Simulation summary

We ran r²SCAN on Y4NiTe in Pnma and found that its site-resolved magnetic moment (Ni) is 0.21 Bohr magnetons.
When Zn2NiZr6 in P-62m is calculated with r²SCAN (remark: metallic, and in good metals electrons carry most of the heat), the Pugh ratio (K/G) is 2.35, the speed of sound (longitudinal) is 4.87 km/s, the shear wave velocity is 2.54 km/s, the Debye sound velocity vD is 2.84 km/s, the Debye temperature (ΘD) is 313 K and the amorphous limit of the lattice thermal conductivity is 0.76 W m⁻¹ K⁻¹.
When Ga2RhY5 in Pbam is calculated with r²SCAN, the reflectance (λ = 450 nm) is 42 %, the reflectance (λ = 550 nm) is 53 %, the reflectance (λ = 633 nm) is 55 % and the reflectance (λ = 650 nm) is 54 %.
We ran r²SCAN on AlPd5Te in P4/mmm (remark: metallic, and in good metals electrons carry most of the heat) and found that its Pugh ratio (K/G) is 3.18, its speed of sound (longitudinal) is 4.55 km/s, its shear wave velocity is 2.14 km/s, its Debye sound velocity vD is 2.41 km/s, its Debye temperature (ΘD) is 281 K and its amorphous limit of the lattice thermal conductivity is 0.75 W m⁻¹ K⁻¹.
When Rb2HPO4·2H2O in P21/c is calculated with r2SCAN+SOC, the energy separation of the spin-split valence bands is 0.00 meV, the valence-band spin-splitting strength αv is 0.00 eV Å, the spin splitting of the conduction band is 0.00 meV and the linear spin-splitting coefficient of the conduction band is 0.00 eV Å.
When Ru5Zr2GeB2 in P4/mbm is calculated with r²SCAN, the real part of the relative permittivity at 633 nm is 14 and the ε″(633 nm) is 21.
When Au4AgBa5 in P4/mmm is calculated with r²SCAN, the formation energy from the elements is -0.66 eV/atom.
We ran r2SCAN+rVV10 on KYSe2 in R-3m and found that its formation energy from the elements is -2.06 eV/atom.
We ran r²SCAN on MgY3 in Immm and found that its volume per atom is 30.5 A^3/atom.
We ran r²SCAN on PbAgTb in P63mc and found that its average interband contribution to Im(ε) in the 800–2500 nm range is 16.
When cubic V4GaSe8 is calculated with r²SCAN, the bulk modulus is 68 GPa.
We ran r²SCAN on Sn2AgSe3 in Immm and found that its volume per atom is 24.4 A^3/atom.